Calculated properties

We ran r²SCAN on an O atom (bonded to 3 In; 3.78 Å from the defect) at interstitial H (charge -1; as H on metal; nearest metals In at 1.8 Å, In at 2.3 Å, In at 2.7 Å, In at 3.0 Å and Ga at 3.2 Å) in amorphous In-Ga-Zn oxide (In:Ga:Zn = 3:1:1) (remark: such values missed their lab check; a learned potential made the glass; usually not the lowest form at this charge) and found that its ¹⁷O C_Q is 5.61 MHz and its quadrupolar asymmetry parameter η_Q is 0.34.

When an O atom (bonded to 1 Ga and 3 Zn; 2.78 Å from the defect) at an O vacancy holding two H (charge 0; as two H on metals; the missing O was bonded to 1 Ga and 3 Zn; nearest metals Ga at 1.8 Å, Zn at 2.1 Å, Zn at 2.2 Å, Zn at 3.1 Å and Zn at 3.2 Å) in a-GaZnO (Ga:Zn = 1:2) is calculated with r²SCAN (remark: such values missed their lab check; a learned potential made the glass; includes a lasting rearrangement of the glass), the ¹⁷O C_Q is 3.18 MHz and the quadrupolar asymmetry parameter η_Q is 0.80.

We ran LAK on r2SCAN geometries on an O atom (bonded to 3 In and 1 Zn; 2.82 Å from the defect) at an O vacancy with one H 2.1 Å away (charge -1; as H on metal; the missing O was bonded to 3 In and 1 Zn; the metals nearest to the vacant site are Zn at 1.7 Å, In at 1.7 Å, In at 2.1 Å, In at 2.6 Å and Zn at 3.6 Å) in amorphous In-Ga-Zn oxide (In:Ga:Zn = 2:1:2) (remark: such values missed their lab check; a learned potential made the glass; it may ionize in a larger cell; metals trap two of the electrons, and in HSE06 such forms are almost never as stable as charge +1) and found that its ¹⁷O C_Q is -2.40 MHz.

We ran r²SCAN on an O atom (bonded to 1 Ga and 2 Zn; 3.44 Å from the defect) at two interstitial H from a split H2 (charge 0; as one H on metal and a hydroxyl; the metals nearest to either H are Zn at 1.7 Å, Zn at 1.7 Å, Zn at 2.3 Å, Ga at 2.4 Å and Ga at 2.6 Å) in a-InGaZnO4 at a low density of 5.53 g/cm³ (remark: such values missed their lab check; a learned potential made the glass) and found that its ¹⁷O C_Q is 5.50 MHz and its quadrupolar asymmetry parameter η_Q is 0.37.

We ran r²SCAN on an O atom (bonded to 2 In and 1 Ga; to 3 In and 1 Ga without the defect; 3.71 Å from the defect) at an O vacancy with one H 3.2 Å away (charge -1; as H on metal; the missing O was bonded to 4 In; the metals nearest to the vacant site are In at 1.8 Å, In at 1.8 Å, In at 2.4 Å, In at 3.8 Å and In at 3.8 Å) in a-InGaO (In:Ga = 3:1) (remark: such values missed their lab check; a learned potential made the glass; metals trap two of the electrons, and in HSE06 such forms are almost never as stable as charge +1) and found that its ¹⁷O C_Q is -4.44 MHz and its quadrupolar asymmetry parameter η_Q is 0.10.

When an O atom (bonded to 2 Ga; to 3 Ga without the defect; 3.00 Å from the defect) at an O vacancy holding two H (charge +2; as one H on metal and a hydroxyl; the missing O was bonded to 3 Ga; nearest metals Ga at 1.8 Å, Ga at 1.9 Å, Ga at 2.3 Å, Ga at 3.0 Å and Ga at 3.7 Å) in non-crystalline Ga2O3 is calculated with HSE06 on r2SCAN geometries (remark: such values missed their lab check; a learned potential made the glass), the ¹⁷O C_Q is 4.71 MHz.

When an O atom (bonded to 1 Ga and 3 Zn at 1.86 to 2.30 Å) in amorphous Ga-Zn oxide (Ga:Zn = 1:5) (defect-free, quenched sample 7) is calculated with LAK on r2SCAN geometries (remark: such values missed their lab check; a learned potential made the glass), the ¹⁷O C_Q is -2.75 MHz.

We ran r2SCAN with semicore states on an O atom (bonded to 1 In, 1 Ga and 1 Zn at 1.85 to 2.17 Å) in amorphous In-Ga-Zn-O (In:Ga:Zn = 3:2:1) (defect-free, quenched sample 6) (remark: such values missed their lab check; a learned potential made the glass) and found that its ¹⁷O C_Q is 4.85 MHz.

We ran LAK on r2SCAN geometries on an O atom (bonded to 2 In and 1 Ga; 2.78 Å from the defect) at an O vacancy with one H 2.3 Å away (charge -1; as H on metal; the missing O was bonded to 1 In, 1 Ga and 1 Zn; the metals nearest to the vacant site are Ga at 1.6 Å, In at 1.8 Å, Zn at 2.6 Å, Zn at 2.9 Å and Ga at 3.4 Å) in amorphous In-Ga-Zn oxide (In:Ga:Zn = 2:1:1) (remark: such values missed their lab check; a learned potential made the glass; metals trap two of the electrons, and in HSE06 such forms are almost never as stable as charge +1) and found that its ¹⁷O C_Q is 4.04 MHz.

We ran LAK on r2SCAN geometries on an O atom (bonded to 1 In and 3 Zn at 1.95 to 2.13 Å) in a-InZnO (In:Zn = 1:2) (defect-free, quenched sample 6) (remark: such values missed their lab check; a learned potential made the glass) and found that its ¹⁷O C_Q is -3.03 MHz.

When an O atom (bonded to 1 In and 2 Ga; 2.92 Å from the defect) at an O vacancy holding one H (charge +1; as H on metal; the missing O was bonded to 3 Ga; nearest metals Ga at 1.9 Å, Ga at 2.1 Å, Ga at 2.4 Å, Ga at 3.4 Å and Ga at 3.6 Å) in a-InGaO (In:Ga = 1:5) is calculated with r²SCAN (remark: such values missed their lab check; a learned potential made the glass; includes a lasting rearrangement of the glass), the ¹⁷O C_Q is 5.80 MHz and the quadrupolar asymmetry parameter η_Q is 0.43.

We ran r2SCAN with semicore states on an O atom (bonded to 2 In and 2 Zn at 1.96 to 2.19 Å) in amorphous In-Ga-Zn-O (In:Ga:Zn = 5:1:6) (defect-free, quenched sample 5) (remark: such values missed their lab check; a learned potential made the glass) and found that its ¹⁷O C_Q is -1.39 MHz.

When an O atom (bonded to 1 In, 1 Ga and 1 Zn at 1.82 to 2.19 Å) in amorphous In-Ga-Zn-O (In:Ga:Zn = 2:1:3) (defect-free, quenched sample 4) is calculated with LAK on r2SCAN geometries (remark: such values missed their lab check; a learned potential made the glass; the sign means little, as η is near 1), the ¹⁷O C_Q is -5.07 MHz.

When an O atom (bonded to 3 Ga at 1.86 to 1.93 Å) (the higher in coupling of 2 such) in a-GaZnO (Ga:Zn = 5:1) (defect-free, quenched sample 7) is calculated with LAK on r2SCAN geometries (remark: such values missed their lab check; a learned potential made the glass), the ¹⁷O C_Q is 4.51 MHz.

When an O atom (bonded to 1 Ga and 2 Zn; 3.28 Å from the defect) at an O vacancy holding one H (charge +1; as H on metal; the missing O was bonded to 1 Ga and 3 Zn; nearest metals Zn at 1.9 Å, Zn at 1.9 Å, Ga at 2.0 Å, Zn at 2.4 Å and Zn at 3.7 Å) in a-GaZnO (Ga:Zn = 1:1) is calculated with HSE06 on r2SCAN geometries (remark: such values missed their lab check; a learned potential made the glass), the ¹⁷O C_Q is 2.68 MHz.

When an O atom (bonded to 3 In and 1 Ga; 2.86 Å from the defect) at an O vacancy with one H 4.1 Å away (charge -1; as H on metal; the missing O was bonded to 3 In and 1 Ga; the metals nearest to the vacant site are In at 1.6 Å, In at 1.7 Å, In at 2.5 Å, In at 3.3 Å and In at 3.4 Å) in amorphous In-Ga-Zn-O (In:Ga:Zn = 4:1:1) is calculated with HSE06 on r2SCAN geometries (remark: such values missed their lab check; a learned potential made the glass; it may ionize in a larger cell; metals trap two of the electrons, and in HSE06 such forms are almost never as stable as charge +1), the ¹⁷O C_Q is 2.49 MHz.

We ran HSE06 on r2SCAN geometries on an O atom (bonded to 2 Ga and 1 Zn; 3.60 Å from the defect) at an O vacancy (charge +2; the missing O was bonded to 2 Ga; nearest metals Ga at 1.6 Å, Ga at 2.7 Å, Zn at 2.8 Å, Ga at 3.1 Å and In at 3.5 Å) in amorphous In-Ga-Zn-O (In:Ga:Zn = 1:3:2) (remark: such values missed their lab check; a learned potential made the glass; includes a lasting rearrangement of the glass) and found that its ¹⁷O C_Q is 4.67 MHz.

We ran HSE06 on r2SCAN geometries on an O atom (bonded to 3 In and 1 Zn; 3.61 Å from the defect) at an O vacancy (charge +2; the missing O was bonded to 2 In and 2 Zn; nearest metals In at 2.3 Å, In at 2.5 Å, Zn at 2.5 Å, Zn at 2.7 Å and Zn at 2.8 Å) in amorphous In-Ga-Zn-O (In:Ga:Zn = 5:1:3) (remark: such values missed their lab check; a learned potential made the glass; includes a lasting rearrangement of the glass) and found that its ¹⁷O C_Q is 2.95 MHz.

When an O atom (bonded to 2 In and 2 Ga; 2.89 Å from the defect) at an O vacancy (charge +2; the missing O was bonded to 1 In and 3 Ga; nearest metals Ga at 1.8 Å, Ga at 2.3 Å, In at 2.8 Å, Ga at 3.2 Å and Ga at 3.5 Å) in a-InGaO (In:Ga = 1:2) is calculated with LAK on r2SCAN geometries (remark: such values missed their lab check; a learned potential made the glass), the ¹⁷O C_Q is 2.91 MHz.

When an O atom (bonded to 2 Ga and 2 Zn; 3.80 Å from the defect) at an O vacancy (charge +2; the missing O was bonded to 2 Ga and 1 Zn; nearest metals Zn at 1.9 Å, Ga at 2.5 Å, Ga at 2.8 Å, Ga at 2.8 Å and Ga at 3.2 Å) in a-GaZnO (Ga:Zn = 2:1) is calculated with LAK on r2SCAN geometries (remark: such values missed their lab check; a learned potential made the glass), the ¹⁷O C_Q is 1.64 MHz.

We ran LAK on r2SCAN geometries on an O atom (bonded to 3 In; to 4 In without the defect; 3.59 Å from the defect) at interstitial H (charge -1; as a hydroxyl; nearest metals In at 2.6 Å, In at 2.7 Å, In at 2.7 Å, In at 3.0 Å and In at 3.1 Å) in a-InZnO (In:Zn = 5:1) (remark: such values missed their lab check; a learned potential made the glass; it may ionize in a larger cell; metals trap two of the electrons, and in HSE06 such forms are almost never as stable as charge +1; includes a lasting rearrangement of the glass) and found that its ¹⁷O C_Q is 4.91 MHz.

We ran LAK on r2SCAN geometries on an O atom (of a hydroxyl; neighbours In at 2.09 Å (which has 6 O), In at 2.32 Å (6 O), In at 2.39 Å (7 O); H at 0.986 Å; 0.99 Å from the defect) at interstitial H (charge -1; as a hydroxyl; nearest metals In at 2.1 Å, In at 2.4 Å, In at 2.4 Å, In at 2.7 Å and In at 2.8 Å) in a-InGaO (In:Ga = 2:1) (remark: such values missed their lab check; a learned potential made the glass; the structure isn't a minimum in HSE06; it may ionize in a larger cell; metals trap two of the electrons, and in HSE06 such forms are almost never as stable as charge +1) and found that its ¹⁷O C_Q is -6.51 MHz and its quadrupolar asymmetry parameter η_Q is 0.48.

When an O atom (bonded to 2 In, 1 Ga and 1 Zn; 3.05 Å from the defect) at interstitial H (charge +1; as a hydroxyl; nearest metals Ga at 2.5 Å, In at 2.7 Å, In at 2.9 Å, Zn at 3.1 Å and Ga at 3.1 Å) in amorphous In-Ga-Zn-O (In:Ga:Zn = 2:3:1) is calculated with LAK on r2SCAN geometries (remark: such values missed their lab check; a learned potential made the glass), the ¹⁷O C_Q is 2.98 MHz.

When an O atom (bonded to 1 In and 3 Ga; to 3 Ga without the defect; 2.98 Å from the defect) at an O vacancy (charge +2; the missing O was bonded to 1 In and 3 Ga; nearest metals Ga at 2.1 Å, Ga at 2.2 Å, Ga at 2.3 Å, In at 2.5 Å and Ga at 3.1 Å) in amorphous In-Ga-Zn-O (In:Ga:Zn = 1:4:1) is calculated with r²SCAN (remark: such values missed their lab check; a learned potential made the glass; includes a lasting rearrangement of the glass), the ¹⁷O C_Q is 3.44 MHz and the quadrupolar asymmetry parameter η_Q is 0.54.

When an O atom (bonded to 2 In and 1 Ga; 3.35 Å from the defect) at an O vacancy holding one H (charge +1; as H on metal; the missing O was bonded to 2 In and 1 Ga; nearest metals Ga at 2.0 Å, In at 2.3 Å, In at 2.7 Å, Zn at 3.7 Å and Ga at 3.8 Å) in amorphous In-Ga-Zn-O (In:Ga:Zn = 10:1:1) is calculated with HSE06 on r2SCAN geometries (remark: such values missed their lab check; a learned potential made the glass), the ¹⁷O C_Q is 5.05 MHz.

We ran r2SCAN with semicore states on an O atom (bonded to 3 In and 1 Zn at 1.93 to 2.39 Å) in a-InZnO (In:Zn = 2:1) (defect-free, quenched sample 5) (remark: such values missed their lab check; a learned potential made the glass) and found that its ¹⁷O C_Q is 2.63 MHz.

When an O atom (bonded to 2 In and 2 Zn; 3.89 Å from the defect) at interstitial H (charge -1; as a hydroxyl; nearest metals Zn at 2.5 Å, Zn at 2.6 Å, Zn at 2.7 Å, In at 2.9 Å and Zn at 3.2 Å) in a-InZnO (In:Zn = 1:1) is calculated with HSE06 on r2SCAN geometries (remark: such values missed their lab check; a learned potential made the glass; it may ionize in a larger cell; metals trap two of the electrons, and in HSE06 such forms are almost never as stable as charge +1), the ¹⁷O C_Q is -1.45 MHz.

We ran r²SCAN on an O atom (bonded to 4 In; 3.16 Å from the defect) at an O vacancy holding one H (charge +1; as H on metal; the missing O was bonded to 4 In; nearest metals In at 1.9 Å, In at 2.2 Å, In at 2.2 Å, In at 2.7 Å and In at 3.4 Å) in non-crystalline In2O3 (remark: such values missed their lab check; a learned potential made the glass) and found that its ¹⁷O C_Q is 2.40 MHz and its quadrupolar asymmetry parameter η_Q is 0.59.

We ran LAK on r2SCAN geometries on an O atom (bonded to 1 In and 2 Zn; 3.20 Å from the defect) at an O vacancy (charge 0; the missing O was bonded to 1 In and 3 Zn; nearest metals Zn at 1.8 Å, Zn at 1.9 Å, In at 2.2 Å, Zn at 2.8 Å and Zn at 3.4 Å) in a-InZnO (In:Zn = 1:3) (remark: such values missed their lab check; a learned potential made the glass) and found that its ¹⁷O C_Q is 4.07 MHz.

We ran HSE06 on r2SCAN geometries on an O atom (bonded to 3 Ga; 2.69 Å from the defect) at an O vacancy with one H 3.7 Å away (charge -1; as H on metal; the missing O was bonded to 1 In and 2 Ga; the metals nearest to the vacant site are In at 1.5 Å, In at 2.0 Å, In at 2.4 Å, In at 3.3 Å and Ga at 3.3 Å) in amorphous In-Ga oxide (In:Ga = 1:1) (remark: such values missed their lab check; a learned potential made the glass; it may ionize in a larger cell; metals trap two of the electrons, and in HSE06 such forms are almost never as stable as charge +1) and found that its ¹⁷O C_Q is 6.26 MHz.

We ran r²SCAN on an O atom (bonded to 2 Ga and 2 Zn; 2.73 Å from the defect) at an O vacancy (charge +2; the missing O was bonded to 1 Ga and 3 Zn; nearest metals Zn at 2.3 Å, Zn at 2.5 Å, Zn at 2.6 Å, Ga at 2.8 Å and Zn at 3.2 Å) in amorphous In-Ga-Zn oxide (In:Ga:Zn = 1:3:6) (remark: such values missed their lab check; a learned potential made the glass; includes a lasting rearrangement of the glass) and found that its ¹⁷O C_Q is 3.87 MHz and its quadrupolar asymmetry parameter η_Q is 0.34.

When an O atom (bonded to 1 In, 1 Ga and 2 Zn; 3.29 Å from the defect) at an O vacancy (charge +2; the missing O was bonded to 4 Zn; nearest metals Zn at 1.9 Å, Zn at 2.2 Å, Zn at 2.4 Å, Zn at 2.7 Å and Zn at 2.9 Å) in amorphous In-Ga-Zn-O (In:Ga:Zn = 1:1:2) is calculated with HSE06 on r2SCAN geometries (remark: such values missed their lab check; a learned potential made the glass), the ¹⁷O C_Q is 2.59 MHz.